crystal; space group; case; theory; remark; E_form [eV]; experimental value
vacancy-ordered double perovskite SnCs2Cl6; -; neutral Cl vacancy defect (Vac_Cl), 36-site supercell, all Δμ = 0 relative to the elemental phases; SevenNet-0+D3(BJ) (machine-learned potential); -; 1.72; -
Al3AsSb2; No. 8; neutral Sb on the Al site (Sb_Al) (next to 1 As and 3 Sb), 30-site supercell, all Δμ = 0 relative to the elemental phases; MACE-MPA-0 (machine-learned potential); -; 1.29; -
AlGaSc2S6; No. 146; neutral S vacancy defect (Vac_S) (site 2 of 2), 30-site supercell, all Δμ = 0 relative to the elemental phases; DFT-r2SCAN; doubtful: it includes the strain energy of another functional's geometry; 2.42; -
ZnMgSiO4; No. 74; neutral Si on the Zn site (Si_Zn), 28-site supercell, all Δμ = 0 relative to the elemental phases; PBE+D3(BJ); doubtful: it includes the strain energy of another functional's geometry; 0.94; -
Be; P63/mmc; neutral Be vacancy, 36-atom cell, from the pure elements; SCAN; doubtful: it includes the strain energy of another functional's geometry; 1.00; Be (hcp, P63/mmc): vacancy formation energy 0.86 eV
Cd2PbSeTe2; No. 8; neutral Cd vacancy defect (Vac_Cd) (site 4 of 4), 36-site supercell, all Δμ = 0 relative to the elemental phases; DFT (LDA); -; 1.71; -
InSc4N5; No. 166; neutral N vacancy defect (Vac_N) (site 2 of 3), 30-site supercell, all Δμ = 0 relative to the elemental phases; SevenNet-l3i5 (machine-learned potential); -; 1.96; -
AlBN2; No. 26; neutral interstitial H (H_i), 64-site supercell, all Δμ = 0 relative to the elemental phases; DFT-PBEsol; -; 3.11; -
GaAl2As3; No. 9; neutral Al on the Ga site (Al_Ga), 36-site supercell, all Δμ = 0 relative to the elemental phases; LAK; doubtful: it includes the strain energy of another functional's geometry; -0.22; -
AlGaSc2O6; No. 146; neutral Sc vacancy defect (Vac_Sc) (site 2 of 2), 40-site supercell, all Δμ = 0 relative to the elemental phases; DFT-PBEsol; -; 12.79; -
NiMnP; No. 189; neutral Ni vacancy defect (Vac_Ni), 27-site supercell, all Δμ = 0 relative to the elemental phases; PET-OMat-S (machine-learned potential); -; 0.96; -
CuNaSe; No. 129; neutral Se vacancy defect (Vac_Se), 24-site supercell, all Δμ = 0 relative to the elemental phases; DFT (LDA); -; 2.99; -
Al2GaInO6; No. 146; neutral In vacancy defect (Vac_In), 40-site supercell, all Δμ = 0 relative to the elemental phases; DFT-PBE; -; 7.15; -
MoIrO5; No. 38; neutral O vacancy defect (Vac_O) (next to 1 Ir and 2 Mo), 28-site supercell, all Δμ = 0 relative to the elemental phases; DFT-PBEsol; -; 3.50; -
Sn2Pb3S5; No. 12; neutral Pb on the S site (Pb_S) (site 1 of 3), 30-site supercell, all Δμ = 0 relative to the elemental phases; DFT-PBEsol; doubtful; 2.46; -
ZrTiSe2Te2; -; neutral Se vacancy (next to 1 Ti and 2 Zr) in a sheet, 36-atom cell, from the pure elements; DFT-PBE; -; 2.72; -
Ti3ZrSi8; No. 21; neutral Ti vacancy defect (Vac_Ti) (10-fold site), 36-site supercell, all Δμ = 0 relative to the elemental phases; SevenNet-0 (machine-learned potential); -; 3.11; -
TiWZr3C5; No. 160; neutral W on the Zr site (W_Zr) (site 2 of 3), 30-site supercell, all Δμ = 0 relative to the elemental phases; DFT-r2SCAN; doubtful: the cells may differ in a second way, such as a distortion that only some of them made, so their differences needn't come from the stated change; 1.74; -
CrAuS2; No. 166; neutral interstitial H (H_i), 32-site supercell, all Δμ = 0 relative to the elemental phases; PET-OMat-S (machine-learned potential); -; 0.61; -
NaGdO2; I41/amd; neutral O vacancy, 32-atom cell, from the pure elements; SevenNet-l3i5 (machine-learned potential); -; 6.85; -
LiOH; -; neutral H vacancy defect (Vac_H) in a sheet, 24-site supercell, all Δμ = 0 relative to the elemental phases; SCAN; doubtful: it includes the strain energy of another functional's geometry; 2.85; -
GeSb2STe3; No. 160; neutral S vacancy defect (Vac_S), 28-site supercell, all Δμ = 0 relative to the elemental phases; DFT-r2SCAN; doubtful: it includes the strain energy of another functional's geometry; 1.16; -
Si6GeC5; No. 157; neutral Si vacancy defect (Vac_Si) (site 1 of 3), 36-site supercell, all Δμ = 0 relative to the elemental phases; PET-OMat-S+D3(BJ) (machine-learned potential); -; 2.61; -
GaFeLuO4; No. 160; neutral interstitial H (H_i), 28-site supercell, all Δμ = 0 relative to the elemental phases; DFT-PBE; -; 0.31; -